## Zn11Ba (I4_1/amd)
r2SCAN results
mean atomic volume: 16.5 A^3/atom

## CdH2SeBr2 (Cmc2_1)
r²SCAN+rVV10 results
average Bader charge of Cd: 1.01 e
average Bader charge of H: 0.00 e
average Bader charge of Se: 0.15 e
average Bader charge of Br: -0.58 e

## ZrNbSn (I4/mmm)
r2SCAN results
mean atomic volume: 21.2 A^3/atom

## Ga16Pd3Sc4 (P4/mmm)
r2SCAN results
CIELAB lightness L*: 83
CIELAB a* (+ red, − green): 1
b* coordinate in CIELAB colour space: 1
C*_ab: 1

## MgPbAgCl5 (C2/c)
r²SCAN+rVV10 results
4d-projected electron count per Ag site in the occupied bands: 9.9
Ag 4d-band center vs. VBM (occupied states): -1.84 eV
6s-projected electron count per Pb site in the occupied bands: 2.0
Pb 6s-band center vs. VBM (occupied states): -6.99 eV
6p-projected electron count per Pb site in the occupied bands: 1.2
3p-projected electron count per Cl site in the occupied bands: 5.6

## Cr2VB6 (P6/mmm)
r2SCAN results
CIELAB lightness L*: 80
CIELAB a* (+ red, − green): -1
b* coordinate in CIELAB colour space: 10
C*_ab: 10

## Eu2MgVO6 (C2/m)
HSE06 results
theoretical E_g: 0.52 eV

## ZnCr4GeC2 (P-6m2)
r2SCAN results
interband contribution to ε_2 at 3 eV: 15
interband contribution to ε_2 at 5 eV: 11

## UScPb2S6 (P2_1/c)
r2SCAN results
electron band mass: 2.00 mₑ

## MoSc2Na2O6 (C2/m)
r²SCAN+U shifted to the HSE06 gap results
RI (long-wavelength limit): 1.99
electronic part of the relative permittivity (ε_el): 3.95
refractive index at 589 nm: 2.10
birefringence in the long-wavelength limit: 0.249
double refraction for 589 nm light: 0.425
direct absorption edge (α = 1 μm⁻¹): 2.14 eV

## tetragonal SnP
r2SCAN results
CIELAB lightness L*: 77
CIELAB a* (+ red, − green): -2
b* coordinate in CIELAB colour space: -11
C*_ab: 11

## Ag2TiV2Se6 (C2/m)
r2SCAN results
EFG tensor eigenvalue V_zz for V: -2.84 ×10²¹ V/m²
V-site field-gradient asymmetry parameter: 0.08
V NQCC (absolute value): 3.57 MHz
highest V NQR frequency: 0.764 MHz